Simulation summary

Calculations on originally adsorbate-free amorphous Al₂O₃ following an uptake of 0.9 HF per nm² (cell area 1.11 nm²) with r²SCAN+rVV10 (remark: a rebuilt layer, which a real surface needn't reach; from a provisional projection; one patch of a glass that a learned potential made) yield a mean H-O ICOHP (added H bonded to 1 O) of -9.24 eV and a mean H-O bond order ICOBI (added H bonded to 1 O) of 0.80.
With ωB97M-V/SMD//B3LYP-D4 with 12 explicit outer waters, we obtain for the reaction [Cu(C₂O₄)(H₂O)₄] + C₂O₄²⁻ ⇌ [Cu(C₂O₄)₂(H₂O)]²⁻ + 3 H₂O in aqueous solution (ligand, in any protonation state: oxalate) (remark: this method missed its lab check; the method's mean absolute error on like measurements is 1.8 log units) a log10 of the binding constant at 25 °C of 3.8 and a standard Gibbs energy of reaction at 25 °C of -21.6 kJ/mol.